Task: estimate the PET-OMat-S (machine-learned potential) result for Cu2AuAl (space group Fm-3m, No. 225) (P = 7.5 GPa).
Answer: lowest zone-centre optic mode frequency (negative when imaginary) 166.1 cm-1

Q: What does PBE+D3(BJ) give for rock-salt LaP (space group Fm-3m) (+3% biaxial strain in the (001) plane)?
A: The lowest zone-centre optic mode frequency (negative when imaginary) is 133.1 cm-1.